HSE06 run on orthorhombic CsPdCl₃(110) slab (Ibam), 8.3 Å film finished: VBM depth below vacuum = 6.74 eV
PET-OMat-S (machine-learned potential) run on monoclinic YCu₃P₂ (C2/m) finished: formation energy from the elements = -0.58 eV per atom
vdW-DF2 run on CaMgY2Au4 (R-3m) finished: density of states within about 0.4 eV of the Fermi energy = 0.572 states/eV per atom
GGA-PBEsol run on rhombohedral Fe₂CoNi₄ (R3m), Al replacing Ni (site 3 of 4), 6.25% Al finished: lattice constant a = 2.466 Å, length of lattice vector c = 42.55 Å, mean dopant–neighbour distance over the 12 closest atoms = 2.482 Å, change in average atomic volume = 0.766 %
r²SCAN run on tetragonal Ga₂S₂Te (I4₁md) finished: G_H = 22.69 GPa, Hill Young's modulus E_H = 54.48 GPa, single-crystal elastic constant C11 = 67.07 GPa, single-crystal elastic constant C12 = 13.11 GPa, single-crystal elastic constant C13 = 14.39 GPa, single-crystal elastic constant C33 = 55.62 GPa
MACE-MPA-0 (machine-learned potential) run on hexagonal SrPtZn (P-6m2) finished: single-crystal elastic constant C44 = 24.32 GPa, Poisson's ratio (Hill) = 0.322, polycrystalline P-wave velocity = 3.274 km/s, transverse wave speed c_T in a polycrystalline solid = 1.677 km/s, Θ_D (elastic) = 193.2 K
r²SCAN+SOC run on monoclinic La₈Ag₂Al(110) slab (C2/m), 9.8 Å film finished: calculated band gap = 0.00 eV
GGA-PBEsol run on tetragonal CaCo₂P₂(100) slab (P4/nmm), 11.5 Å film finished: mean nearest-neighbor separation = 2.323 Å, film thickness (nucleus to nucleus) = 10.01 Å, minimum interatomic distance = 2.133 Å